We ran r2SCAN on a neutral Mo vacancy in tetragonal ScMo2Al4 in #139 (calculated in a cell of 28 atoms) and found that its density of states within about 0.4 eV of the Fermi level is 0.433 states/eV per atom. When Hf substituting for Zr in ZrCuAl in Imma (25% Hf) is calculated with LDA (VWN), the density of states within about 0.4 eV of the Fermi level is 0.945 states/eV per atom. We ran r2SCAN+rVV10 on a neutral W vacancy in tetragonal WCo3Ni4 in #139 (calculated in a cell of 32 atoms) and found that its density of states within about 0.4 eV of the Fermi level is 0.828 states/eV per atom, its spin polarisation near the Fermi level is -46.89 %, its net spin moment of the cell is 28.41 μB and its largest spin moment on one atom is 2.090 μB. When Ba incorporated on the Sr sublattice in hexagonal SrMg5 in #191 (site fraction 1/12) is calculated with PBEsol, the density of states within about 0.4 eV of the Fermi level is 0.602 states/eV per atom. When tetragonal CaNb2Ru3 in #123 is calculated with HSE12s, the density of states within about 0.4 eV of the Fermi level is 0.415 states/eV per atom. When trigonal Ag4Zn4In3Ga in #156 is calculated with r2SCAN, the density of states within about 0.4 eV of the Fermi level is 0.325 states/eV per atom, the highest zone-centre vibration of the computed cell is 174.9 cm⁻¹ and the energy of mixing from AgZnGa and AgZnIn in the P3m1 structure is 4.408 meV/atom. When Pd incorporated on the Ir sublattice in rhombohedral Sr2IrNi in #160 (site fraction 1/7) is calculated with HSEsol, the density of states within about 0.4 eV of the Fermi level is 0.476 states/eV per atom. When orthorhombic Y2Pd4GaSn3 in #21 is calculated with rev-vdW-DF2, the density of states within about 0.4 eV of the Fermi level is 0.523 states/eV per atom. We ran vdW-DF-cx on cubic ScNi4Ga in #216 and found that its density of states within about 0.4 eV of the Fermi level is 0.760 states/eV per atom. We ran revTPSS on rhombohedral Ti3Cr3Si2 in #155 and found that its density of states within about 0.4 eV of the Fermi level is 1.161 states/eV per atom. When Ga substituting for B (next to 1 C) in B6C in R-3m (1 in 48) is calculated with PBEsol (remark: doubtful: the cell isn't fully relaxed), the density of states within about 0.4 eV of the Fermi level is 0.147 states/eV per atom. When Li incorporated on the Ga sublattice (5-fold site) in orthorhombic Sr2MgGa3Al4 in #21 (site fraction 1/9) is calculated with r2SCAN, the density of states within about 0.4 eV of the Fermi level is 0.263 states/eV per atom.